Calculated properties

With r2SCAN with spin-orbit coupling, we obtain for HgPtO2 (No. 12) a signed inversion gap at the r2SCAN level (positive if normal, negative if inverted) of 1.77 eV.
With r2SCAN with spin-orbit coupling, we obtain for BaB6 (No. 221) a signed inversion gap at the r2SCAN level (positive if normal, negative if inverted) of 0.03 eV.
Calculations on Ir3Ge7 (No. 229) with r2SCAN with spin-orbit coupling yield a signed inversion gap at the r2SCAN level (positive if normal, negative if inverted) of -0.26 eV.
Calculations on GaSbSe (P-3m1) with r2SCAN with spin-orbit coupling yield a signed inversion gap at the r2SCAN level (positive if normal, negative if inverted) of -0.12 eV.
Calculations on Y2Te3 (No. 115) with r2SCAN with spin-orbit coupling yield a signed inversion gap at the r2SCAN level (positive if normal, negative if inverted) of 0.36 eV.
Calculations on Co3Ge4Si3 (No. 229) with r2SCAN with spin-orbit coupling yield a signed inversion gap at the r2SCAN level (positive if normal, negative if inverted) of -0.07 eV.
Calculations on CaGeSBr (No. 164) with r2SCAN with spin-orbit coupling yield a signed inversion gap at the r2SCAN level (positive if normal, negative if inverted) of 0.14 eV.
With r2SCAN with spin-orbit coupling, we obtain for CaGe2S2 (No. 166) a signed inversion gap at the r2SCAN level (positive if normal, negative if inverted) of -0.19 eV.
Calculations on Co3Ge3Si4 (No. 229) with r2SCAN with spin-orbit coupling yield a signed inversion gap at the r2SCAN level (positive if normal, negative if inverted) of 0.38 eV.
With r2SCAN with spin-orbit coupling, we obtain for cubic BaPbO3 (Pm-3m) a signed inversion gap at the r2SCAN level (positive if normal, negative if inverted) of -0.72 eV.
Calculations on MgGa2As2Te2S2 (No. 166) with r2SCAN with spin-orbit coupling yield a signed inversion gap at the r2SCAN level (positive if normal, negative if inverted) of -0.15 eV.
With r2SCAN with spin-orbit coupling, we obtain for BiSnTe (P-3m1) a signed inversion gap at the r2SCAN level (positive if normal, negative if inverted) of 0.57 eV.
With r2SCAN with spin-orbit coupling, we obtain for RuPtSb6 (No. 12) a signed inversion gap at the r2SCAN level (positive if normal, negative if inverted) of -0.09 eV.
With r2SCAN with spin-orbit coupling, we obtain for B6C (No. 166) a signed inversion gap at the r2SCAN level (positive if normal, negative if inverted) of 0.00 eV.
Calculations on GaGeSe (No. 164) with r2SCAN with spin-orbit coupling yield a signed inversion gap at the r2SCAN level (positive if normal, negative if inverted) of 0.36 eV.
With r2SCAN with spin-orbit coupling, we obtain for hexagonal BaZrSe3 a signed inversion gap at the r2SCAN level (positive if normal, negative if inverted) of -0.03 eV.